Calculated properties

Sr3MgPtO6 [R-3c] by r2SCAN → shear modulus 67 GPa, Young's modulus E 170 GPa